Simulation summary

Calculations on a (101)-oriented surface of Hf₄FeSi (P4/mcc, no. 124) (film thickness 8.2 Å) with DFT (LDA) yield a work function of 3.64 eV.

Calculations on the (11-20) surface of Ta4Al2CN (P-3m1) (6.0 Å film) with DFT (LDA) yield a work function of 3.68 eV.

Calculations on a (11-20)-oriented surface of IrRh₂Pt (R-3m, no. 166) (film thickness 8.1 Å) with DFT (PBEsol) yield a work function of 5.00 eV.

With hybrid DFT (HSE06), we obtain for a (0001)-oriented surface of TiMo₂ (P-3m1, no. 164) (film thickness 8.3 Å) a work function of 3.68 eV.

Calculations on a (110)-oriented surface of NiCuZnAl (F-43m, no. 216) (film thickness 4.1 Å) with DFT (r2SCAN) (remark: doubtful) yield a work function of 4.47 eV.

With TM, we obtain for the (100) surface of Ta4Pt (I4/m) (7.1 Å film) a work function of 3.77 eV.

Calculations on a (110)-oriented surface of TiIrCoAl (P4mm, no. 99) (film thickness 8.5 Å) with hybrid DFT (HSE06) yield a work function of 4.79 eV.

With DFT (PBEsol), we obtain for a (100)-oriented surface of CoNiSi₄ (Pmmn, no. 59) (film thickness 3.8 Å) a work function of 4.72 eV.